Formula & Case & Method & Remark & Result \\
\hline
the aqueous cleavage of the Si-N bond of Si(NH2)2F-NHSiH3 (a cluster model of silicon nitride) by H2SO4 & 3 further explicit waters, etchant at 1 mol/L, its parts already together, a second alternative to the lowest path found, associative path & PBE0-D3(BJ)/SMD//B3LYP-D4 & this method missed its lab check; the vibrations don't confirm a saddle; ωB97M-V's Si-N barriers are far below those from measured etch rates & ΔG‡(25 °C, largest rise from reactants or any earlier minimum) 37.6 kJ/mol \\
reaction of the Cl⁻ anion with TaO(OH)2–OTaO(OH)2 (model compound for Ta2O5) that cleaves the Ta–O linkage in water & 3 extra explicit H2O, [etchant] = 1 M, incoming ligand coordinates to the metal first & PBE0-D3(BJ)/SMD//B3LYP-D4 & this method missed its lab check; the metal has fewer neighbors than in many solids, so may react far more easily than its film; the metal may hold too few waters; ωB97M-V's barriers on metals are below measured ones; forms with a further bridge, which can be much lower, were left out & Gibbs free energy barrier at 25 °C (largest rise from the reactants or any preceding minimum, including off-path minima) 56.7 kJ/mol; base-10 logarithm of the per-bond Eyring rate in s⁻¹ at 25 °C and an etchant concentration of 1 mol L⁻¹ 2.9 \\
Si-Si bond cleavage in SiH2(OH)-Si(SiH3)3 (a cluster model of silicon) by F⁻ in aqueous solution & 3 additional explicit H₂O, etchant at 1 mol L⁻¹, associative reaction path & r2SCAN-D4/SMD//B3LYP-D4 & this method missed its lab check; B3LYP-D4 and ωB97M-V disagree, so the saddle may be misplaced & ΔG‡(25 °C, largest rise from reactants or any earlier minimum) 46.6 kJ/mol; base-10 logarithm of the per-bond Eyring rate in s⁻¹ at 25 °C and an etchant concentration of 1 mol L⁻¹ 4.6 \\
aqueous Si-Si bond oxidation reaction Si(SiH3)2(OH)-SiH3 + H2SO5 (cluster model of silicon) & 3 additional explicit water molecules, 1 M preassociated etchant, stepwise oxidation & ωB97M-V/C-PCM//B3LYP-D4 & this method missed its lab check & ΔG‡(25 °C, largest rise from reactants or any earlier minimum) 99.2 kJ/mol; log10 of the Eyring rate constant per bond (s⁻¹) at 25 °C and 1 M preassociated etchant -4.6 \\
Si–Si bond breaking by NH3 attack on Si(SiH3)2(OH)-SiH3 in water (cluster model for Si) & with 3 extra water molecules treated explicitly, 1 mol L⁻¹ etchant, direct pathway involving no adduct & PBE0-D3(BJ)/SMD//B3LYP-D4 & this method missed its lab check & ΔG‡(25 °C, largest rise from reactants or any earlier minimum) 121.5 kJ/mol; base-10 logarithm of the per-bond Eyring rate in s⁻¹ at 25 °C and an etchant concentration of 1 mol L⁻¹ -8.5 \\
Si-Si bond cleavage in SiH(SiH3)2-SiH3 (a cluster model of silicon) by H2F3⁻ in aqueous solution & 3 additional explicit H₂O, etchant at 1 mol L⁻¹, associative reaction path & r2SCAN-D4/SMD//B3LYP-D4 & this method missed its lab check & ΔG‡(25 °C, largest rise from reactants or any earlier minimum) 110.4 kJ/mol; base-10 logarithm of the per-bond Eyring rate in s⁻¹ at 25 °C and an etchant concentration of 1 mol L⁻¹ -6.6 \\
aqueous cleavage of the Ti-N bond of Ti(OH)3-NHTi(OH)3 (a cluster model of the oxidised surface of a nitride of Ti) by HF2⁻ with NH4⁺ & 3 additional explicit water molecules, 1 M preassociated etchant, incoming ligand binds to the metal first & ωB97M-V/SMD//B3LYP-D4 & this method missed its lab check; the metal has fewer neighbors than in many solids, so may react far more easily than its film; the metal may hold too few waters; ωB97M-V's barriers on metals are below measured ones; forms with a further bridge, which can be much lower, were left out & ΔG‡(25 °C, largest rise from reactants or any earlier minimum) 28.4 kJ/mol; log10 of the Eyring rate constant per bond (s⁻¹) at 25 °C and 1 M preassociated etchant 7.8 \\
ethylenediamine-promoted hydrolytic cleavage of the Si–N bond of Si(NHSiH3)2F-NHSiH3 (a cluster representing silicon nitride) in water & 1 M etchant, 3 more waters treated explicitly, associative channel, distinct from the lowest-lying path found & LC-ωPBE-D3(BJ)/SMD//B3LYP-D4 & this method missed its lab check; ωB97M-V's Si-N barriers are far below those from measured etch rates & ΔG‡(25 °C, largest rise from reactants or any earlier minimum) 49.4 kJ/mol \\